Simulation summary

Within rev-vdW-DF2, the dissociation of Al(N(CH₃)₂)(Me-amd)* into Al(Me-amd)* and N(CH₃)₂* on Al/Sc-terminated Al₃Sc(111) (Me-amd: N,N'-dimethylacetamidinate) is found to have a Al-N distance in the transition state (breaking bond) of 2.63 Å, a magnitude of the transition state's imaginary frequency (rigid slab) of 100 cm-1, a net Bader charge on the adsorbate in the transition state of -0.68 e and a zero-point correction to the forward barrier of -0.03 eV.

Within rev-vdW-DF2, the reaction Al(N(CH3)2)2F* → Al(N(CH3)2)F* + N(CH3)2* on Al/Co-terminated CoAl(110) (remark: the barrier may be far too high, as the path may not begin at the reactant's lowest pose) is found to have a Al-N distance in the transition state (breaking bond) of 2.22 Å, a magnitude of the transition state's imaginary frequency (rigid slab) of 46 cm-1, a net Bader charge on the adsorbate in the transition state of -0.06 e and a zero-point correction to the forward barrier of -0.03 eV.

the reaction Al(dmap)* → Al* + dmap* on Al-terminated θ-CuAl2(001) (dmap: 1-dimethylamino-2-propoxide) was studied in rev-vdW-DF2 (remark: DFT didn't follow the whole path), where its Al-N distance in the transition state (breaking bond) equals 2.15 Å, its magnitude of the transition state's imaginary frequency (rigid slab) equals 176 cm-1, its net Bader charge on the adsorbate in the transition state equals -0.44 e and its zero-point correction to the forward barrier equals -0.02 eV.

the reaction Al(N(CH3)2)(iPr-amd)* → Al(N(CH3)2)* + iPr-amd* on Al/Ni-terminated NiAl(110) (iPr-amd: N,N'-diisopropylacetamidinate) was studied in rev-vdW-DF2 (remark: the saddle has no imaginary mode on a rigid slab; DFT didn't follow the whole path), where its Al-N distance in the transition state (breaking bond) equals 3.59 Å, its net Bader charge on the adsorbate in the transition state equals -0.21 e and its zero-point correction to the forward barrier equals -0.07 eV.